Calculated properties

DFT (PBEsol) run on Mg1 Nb1 O6 Ta1(100) slab in No. 113, film 9.5 angstroms in thickness finished: EA = 5.12 eV
MS2 run on ordered In0.5Al0.5As(11-20) slab in No. 156, film 6.2 angstroms in thickness finished: EA = 4.35 eV
rSCAN run on SnPtS4 in C2/m, sheet, 3 layers finished: EA = 5.25 eV
DFT-LDA run on WMoO6 in Pmn21, sheet, 2 layers finished: EA = 7.93 eV
vdW-DF-cx run on dibismuth tritelluride in No. 166, free-standing 2D crystal, 3L finished: EA = 4.56 eV; vs lab value: Bi2Te3 (R-3m): electron affinity 5.2 eV
DFT (PBE) run on layered hexagonal aluminium nitride(0001) slab, film 6.3 angstroms in thickness finished: EA = 2.25 eV; vs lab value: AlN (wurtzite, P63mc): electron affinity 1.9 eV (298 K)
DFT (PBEsol) run on lutetium(III) fluoride(11-20) slab in No. 164, film 7.7 angstroms in thickness finished: EA = 1.97 eV
DFT (PBE) run on rhombohedral Al4C3 in R-3m, (10-11) surface, 5.8 Å film finished: EA = 2.58 eV